Computed values

[r2SCAN meta-GGA] amorphous In-Zn-O with In:Zn = 5:1, In atom (neighbours O at 2.11, 2.11, 2.17 and 2.22 Å; H at 1.77 Å; nearest metal Zn at 3.18 Å; 1.77 Å from the defect) at an O vacancy holding one H (charge -1; as H on metal; the missing O was bonded to 3 In; nearest metals In at 1.9 Å, In at 2.0 Å, In at 3.4 Å, In at 3.5 Å and Zn at 3.5 Å) (remark: such values missed their lab check, which had only other elements; a learned potential made the glass; it may ionize in a larger cell; metals trap two of the electrons, and in HSE06 such forms are almost never as stable as charge +1): ¹¹⁵In C_Q = -171 MHz, EFG asymmetry parameter η = 0.64
[binary-encounter-Bethe (BEB) theory on G0W0 levels//ωB97X-D3(BJ)] gaseous Si(nPr)(OMe)2, name: dimethoxo(propyl)silicon (remark: not checked against measurements): electron-impact total ionization cross section (TICS) at 8 eV = 0.0643 Å², electron-impact total ionization cross section (TICS) at 10 eV = 0.338 Å², electron-impact total ionization cross section (TICS) at 12 eV = 0.816 Å², electron-impact total ionization cross section (TICS) at 15 eV = 2.84 Å², electron-impact total ionization cross section (TICS) at 20 eV = 7.54 Å², electron-impact total ionization cross section (TICS) at 30 eV = 14.6 Å²
[r2SCAN+rVV10] few-layer WSe2 (N = 6) with AbA BcB CaC BcB AbA BcB stacking, stacking written from the bottom layer up, anion sites capitalized (remark: not checked against measurements): VBM weight on layer 6 from the bottom = 1 %, vacuum-aligned CBM at fractional position 0.56 along Γ→K (top-side vacuum reference) = -3.825 eV, fraction of the CBM probability density in layer 1 from the bottom = 5 %, fraction of the CBM probability density in layer 2 from the bottom = 12 %, fraction of the CBM probability density in layer 3 from the bottom = 16 %, fraction of the CBM probability density in layer 4 from the bottom = 27 %
[DLPNO-CCSD(T)/CBS//B3LYP-D4 plus ωB97M-V/SMD solvation] reaction HF + Si(OH)3(SiH2F) → SiH3F + SiF(OH)3 in aqueous solution, 1 mol dm⁻³ in pure water, undissociated forms, no explicit solvent (remark: checked against only a few measurements; the continuum hydrates HF too weakly): reaction Gibbs energy ΔrG at 25 °C = -170.0 kJ mol⁻¹
[HSE06 on r2SCAN geometries] amorphous In-Ga-O with In:Ga = 1:2, O atom (bonded to 1 In and 2 Ga; 2.97 Å from the defect) at an O vacancy holding two H (charge 0; as two H on metals; the missing O was bonded to 3 Ga; nearest metals Ga at 1.9 Å, Ga at 2.3 Å, Ga at 2.7 Å, Ga at 3.0 Å and Ga at 3.3 Å) (remark: such values missed their lab check; a learned potential made the glass; includes a lasting rearrangement of the glass): NQCC C_Q for ¹⁷O = 4.21 MHz
[binary-encounter-Bethe (BEB) theory on G0W0 levels//ωB97X-D3(BJ)] gaseous SiCl2(NH2), name: amidodichlorosilicon (remark: not checked against measurements): electron-impact total ionization cross section (TICS) at 10 eV = 0.169 Å², electron-impact total ionization cross section (TICS) at 12 eV = 0.475 Å², electron-impact total ionization cross section (TICS) at 15 eV = 2.05 Å², electron-impact total ionization cross section (TICS) at 20 eV = 5.07 Å², electron-impact total ionization cross section (TICS) at 30 eV = 9.12 Å², electron-impact total ionization cross section (TICS) at 50 eV = 12.2 Å²
[HSE06 ΔSCF] Si3N4/GaN system (polar GaN orientations), N atom (bonded to 2 Si at 1.63 to 1.65 Å with an angle of 118°; 2.8 Å from the defect's centre; 3.5 Å into the amorphous Si3N4 from the interface at the Ga face (0001) of GaN) at an N vacancy (charge 0; spin moment 1 μB; 5.1 Å into the amorphous Si3N4 from the interface at the Ga face (0001) of GaN) in a stack (remark: atoms' shifts narrowly missed their lab check; one small model of the interface; the mean of any spin-split line; includes a wider rearrangement of the stack; atoms move off their sites; a lower structure may be missing; includes this model's interface dipole): ΔEB(N 1s) with respect to the mean EB inside the GaN without the defect = -1.89 eV
[r2SCAN meta-GGA] amorphous Ga-Zn-O with Ga:Zn = 1:5, Zn atom (bonded to 4 O; 2.69 Å from the defect) at interstitial H (charge -1; as a hydroxyl; nearest metals Ga at 2.3 Å, Zn at 2.6 Å, Zn at 2.7 Å, Ga at 2.7 Å and Ga at 3.4 Å) (remark: such values missed their lab check; a learned potential made the glass; metals trap two of the electrons, and in HSE06 such forms are almost never as stable as charge +1; the sign means little, as η is near 1): zinc-67 quadrupolar coupling C_Q = 23.4 MHz, EFG asymmetry parameter η = 0.95
[harmonic transition-state theory on optB88-vdW//rev-vdW-DF2] elementary step SiClI* → SiI* + Cl* at the Co/Si-terminated (110) surface of CoSi2 (remark: the same calculation in rev-vdW-DF2 missed its lab check on barriers; the barrier may be too low, as DFT didn't follow the whole path): lg(k_fwd/s⁻¹) at 200 °C = 8.0, lg(k_fwd/s⁻¹) at 300 °C = 8.8, lg(k_fwd/s⁻¹) at 400 °C = 9.4, log₁₀(k_−1/s⁻¹), reverse step, per site with θ = 1 for each reacting adsorbate, T = 300 °C = 7.6
[r2SCAN meta-GGA] wurtzite GaN co-doped with Be (16.7% of cation sites) and Zr (16.7% of cation sites), zero stress, one Ga32Be8Zr8N48 SQS supercell, coherent switching path through the planar layered-hexagonal structure (remark: the same calculation in r2SCAN+rVV10 missed its lab check; real films switch at far lower fields): theoretical intrinsic coercivity from the steepest slope of the polarization-reversal path, forward = 25.7 MV/cm, Ec,int from the path's maximum slope, backward direction = 24.9 MV/cm
[harmonic transition-state theory on RPBE//rev-vdW-DF2] the reaction Hf(CH3)* + H* → Hf* + CH4* on Si-terminated HfSi(210) (axes b < c < a) (remark: the saddle is only one stage's, and another may be higher; DFT didn't follow the whole path): log₁₀(k_−1/s⁻¹), reverse step, per site with θ = 1 for each reacting adsorbate, T = 300 °C = 11.1
[LAK on r2SCAN geometries] amorphous Ga-Zn-O with Ga:Zn = 5:1, O atom (bonded to 3 Ga; to 4 Ga without the defect; 2.93 Å from the defect) at an O vacancy with one H 2.1 Å away (charge -1; as H on metal; the missing O was bonded to 3 Ga; the metals nearest to the vacant site are Ga at 1.5 Å, Ga at 1.7 Å, Ga at 2.5 Å, Ga at 3.5 Å and Zn at 3.5 Å) (remark: such values missed their lab check; a learned potential made the glass; metals trap two of the electrons): NQCC C_Q for ¹⁷O = 3.73 MHz
[DD-PBE0 on HSE06 geometries] B1 magnesium monoxide, Li–Li complex (Li_Mg–Li_Mg), charge 0, spin 1, about D2h symmetry, nucleus: Mg with 6 O at 2.04 to 2.12 Å, 2.1 Å from the atom with the most spin, mean of 4 alike (remark: HSE06, which gave the structure, may spread the hole too far): ²⁵Mg quadrupolar coupling constant CQ = 2.47 MHz, net spin within the atom's Voronoi cell = 0.000 electrons
[HSE06 hybrid DFT] substitutional Sb at the Si site near the interface between SiO2 and the polar faces of 4H-SiC, 1.3 Å into the 4H-SiC from interface 2, the C face, (000-1), of 4H-SiC against SiO2, at a site bonded to 4 C, Fermi level at the VBM of 4H-SiC, against rhombohedral Sb and Si (remark: one site in one model; includes a wider rearrangement of the stack; not converged with the cell's size; not checked against measurements): E_f (q = -1) = 6.55 eV
[r2SCAN+rVV10] densified amorphous SiO2, reaction Si-O + HCl → Si-Cl + H-O of one molecule with one Si-O bond, at one 1.62 Å bond picked as typical, with the attacked Si bonded to 4 O, and the leaving O to 2 Si at an angle of 137° to the bond, before the molecule comes (remark: the glass is a bond-switching model): partial charge of the attacked silicon from Bader analysis = 3.27 e, atoms-in-molecules (AIM) net charge of the leaving oxygen = -1.63 e
[harmonic transition-state theory on rev-vdW-DF2] reaction Ir(C2H4)(Cp)* → Ir(Cp)* + C2H4* on Ir(100) (remark: this method missed its lab check on barriers; close to its periodic image, so may depend on the cell's size): log₁₀(k_−1/s⁻¹), reverse step, per site with θ = 1 for each reacting adsorbate, T = 300 °C = 0.7
[RPBE ΔSCF on r2SCAN+rVV10 geometries] bare Ru(0001) surface, Si atom (bonded to 2 H and 2 N) of intact adsorbed SiH2(NEt2)2, adsorbed at a surface density of 0.63 × 10¹⁴ per cm² (remark: its lab check passed, but had no case like this; at best metastable, as a reacted form is lower; a charge-transfer final state, so the main line may lie higher): Si 2p3/2 core-level binding energy relative to EF (calibrated against one experimental peak) = 101.11 eV
[r2SCAN meta-GGA] amorphous In-Ga-O with In:Ga = 3:1, Ga atom (bonded to 5 O; 3.04 Å from the defect) at an O vacancy with one H 2.6 Å away (charge -1; as H on metal; the missing O was bonded to 3 In; the metals nearest to the vacant site are In at 1.6 Å, In at 2.2 Å, In at 2.5 Å, In at 2.8 Å and Ga at 3.0 Å) (remark: such values missed their lab check; a learned potential made the glass; it may ionize in a larger cell; metals trap two of the electrons, and in HSE06 such forms are almost never as stable as charge +1): C_Q(⁷¹Ga) = 22.7 MHz, EFG asymmetry parameter η = 0.53
[HSE06 hybrid DFT] YAG (Y3Al5O12) (Ia-3d), vanadium (V, which isn't a vacancy) on Al's site, on the 16a site with 6 O neighbours at a mean 1.92 Å (remark: this method missed its lab check): highest stable charge q = 2 e, lowest stable net charge = -1 e
[PW6B95-D3(BJ)//ωB97X-D3(BJ)] the gas-phase protolysis SiCl2(OCH3)2 + CH3OH → SiCl(OCH3)3 + HCl (remark: the same calculation in ωB97M-V missed its lab check on activation energies; part of the path wasn't followed, so the barrier may be higher): Δ‡H at 298 K (singlet PES, referenced to separated reactants) = 56.5 kJ mol⁻¹
[r2SCAN on r2SCAN+rVV10 geometries] associated pair of B-on-Ga and Sc-on-Ga defects in wurtzite GaN, located at the 180° domain wall with wall plane (21-30), IDB* wall with one kink per 2.5 unit cells, moving by kink propagation, q = 0, defect sites (0.333, 0.667, 0) and (-0.667, -0.333, 0) in the non-polar parent cell, wall area per defect 87 Å² (remark: not checked against measurements): largest overall uphill energy for the domain wall to get past the defect, easier of the two directions = 1.471 eV, highest overall energy barrier for domain-wall motion past the defect in the harder direction = 1.471 eV, pristine-wall migration barrier for the same area of wall = 1.135 eV
[r2SCAN+rVV10//rev-vdW-DF2] formation of Ta(CH3O)4* and CH3OH* from Ta(CH3O)5* and H* on the nitrogen-terminated (10-11) facet of ε-TaN (remark: this method puts whole depositions too far uphill): ΔE_rxn (species adsorbed separately) = 0.48 eV
[ωB97M-V/SMD//B3LYP-D4] OH⁻-induced splitting of the Si–N bond of the water-solvated silicon nitride cluster Si(NH2)3-NH2, no extra explicit H2O, [etchant] = 1 M, associative mechanism (remark: this method missed its lab check; with so few waters the barrier may be far off; ωB97M-V's Si-N barriers are far below those from measured etch rates): effective activation Gibbs energy at 25 °C (maximum rise above the lowest preceding minimum, reactants included) = 78.5 kJ mol⁻¹, per-bond log10 TST rate (rate in s⁻¹) for 1 M etchant at T = 25 °C = -1.0, log_10 of the per-bond second-order Eyring rate constant (M⁻¹ s⁻¹) at 25 °C in the dilute limit = -1.0
[r2SCAN ΔSCF on r2SCAN+rVV10 geometries] fluorinated wurtzite ZnO(0001), with 5.6 bridging F per nm², surface F atom (bonded to Si of the adsorbate; 0.7 Å above the adsorbate-free surface's top heavy atom) beside reacted SiMe3Cl (split into C3H9FSi (with F from the slab, with no bond to the surface) and Cl (on Zn)), adsorbed at a surface density of 0.92 × 10¹⁴ per cm² (remark: its lab check passed, but had no case like this; the slab has an unscreened polarization field; the slab's own field lowers the top's lines by roughly 0.2 eV against the substrate's; other products may be lower): F 1s binding energy (referenced to the vacuum level of the adsorbate-free surface, calibrated to one measured line) = 692.05 eV
[PBEsol on r2SCAN geometries] Au_i in amorphous HfO2, mean over the most stable site of each cell (remark: not checked against measurements; a learned potential made the glass; this method may prefer other sites): E(+3/+1) - E_VBM = 0.49 eV, E(+1/−1) - E_VBM = 2.14 eV
[r2SCAN meta-GGA] SiO2/Si(001) interface (model 2), Si dangling bond (backed by three Si, a centre of the Pb family) with added H near the interface, 1.3 Å from interface 2 on the Si side (remark: one site in one model; a lower structure may be missing; the same calculation in HSE06 missed its lab check): Eb(H) at constant q = 0 (vs. free H atom, Eb > 0 means bound) = 3.41 eV, binding energy relative to an isolated H atom with the Fermi level at the Si valence band maximum (positive = bound) = 3.41 eV, dissociation energy to release a free H atom with the Fermi level at midgap of Si (positive if bound) = 3.41 eV, BE relative to gas-phase atomic H (EC − EF = 0 in Si, positive = favorable binding) = 3.14 eV
[r2SCAN meta-GGA] amorphous In-Zn-O with In:Zn = 1:1, Zn atom (bonded to 6 O; to 5 O without the defect; 3.63 Å from the defect) at an O vacancy with one H 3.4 Å away (charge -1; as H on metal; the missing O was bonded to 3 In and 1 Zn; the metals nearest to the vacant site are Zn at 1.6 Å, In at 1.9 Å, In at 1.9 Å, In at 2.8 Å and In at 3.4 Å) (remark: such values missed their lab check; a learned potential made the glass; it may ionize in a larger cell; metals trap two of the electrons, and in HSE06 such forms are almost never as stable as charge +1): zinc-67 quadrupolar coupling C_Q = 23.7 MHz, EFG asymmetry parameter η = 0.61
[DFT (PBEsol)] β-Si3N4(0001) with 6.0 OH/nm² and 6.0 NH/nm², band of the O-H stretch of hydrogen-bonded OH bonded to Si (3 modes per cell) at the reacting site before the step O-H* + HfCl4 → O-HfCl3* + HCl, simulation cell of 1.5 nm² (remark: not checked against measurements; rough, from few k-points): infrared intensity per cell, sum of the two in-plane polarizations = 3500 km/mol
[DFT (PBEsol)] TiSi2 (Fddd), randomly placed Ru atoms on Ti sites, 2.9 per 100 lattice sites, or 9% of the Ti sites: d_min(Ru–Ru) = 3.19 Å, smallest separation between any ruthenium atom and its nearest titanium neighbour = 3.15 Å, smallest separation between any ruthenium atom and its nearest silicon neighbour = 2.48 Å, d_min(Ti–Ti) = 3.13 Å, smallest separation between any titanium atom and its nearest silicon neighbour = 2.49 Å, d_min(Si–Si) = 2.46 Å
[r2SCAN meta-GGA] zinc-blende ZnSe (F-43m), interstitial Au: Bader charge on Au for defect charge state q = +1 = -0.12 e
[PBEsol on r2SCAN+rVV10 geometries] a shorted capacitor of wurtzite AlN (0001) between Pt(111) electrodes, 8 cation planes thick, fcc Pt strained to fit the film, abrupt single-domain model, with 1/3 N removed for each outermost cation at its top interface, at the bottom electrode (remark: the same calculation in r2SCAN+rVV10 missed its lab check; an electrode reconstructed; includes any change in the interface's bonding): change in electron barrier height on polarisation reversal (pointing away from the electrode minus towards it) = 0.01 eV
[r2SCAN+rVV10] Cu(100) surface carrying 1.0 adsorbed fluorine atoms per nm², with no termination before adsorption, cell area 1.01 nm² (remark: from a provisional projection): ICOHP(F-Cu), mean for added F bonded to 2 Cu = -1.51 eV, mean BO(F–Cu) by ICOBI, added F bonded to 2 Cu = 0.16